tetragonal WPt2 (I4/mmm, No. 139) by r2SCAN meta-GGA → formation energy -0.21 eV/atom
Pt2CuAl (Pmmm) by DFT-LDA → formation energy -0.70 eV/atom
tetragonal CaMgLi (I4mm, No. 107) by HSE06 hybrid DFT → formation energy -0.05 eV/atom
YGaSe2 (R-3m) by HSE06 hybrid DFT → formation energy -1.43 eV/atom
Sc6As2PSe3 (C2/m) by PET-MAD-S 1.6 (machine-learned potential) → formation energy -1.76 eV/atom
orthorhombic TaW3Ni2 (Fmm2, No. 42) by BEEF-vdW → formation energy 0.03 eV/atom
CaSc2Ni3 (P4/mmm) by SevenNet-l3i5 (machine-learned potential) → formation energy -0.38 eV/atom
BaMgTl3 (I-4m2) by DFT (PBEsol) → formation energy -0.28 eV/atom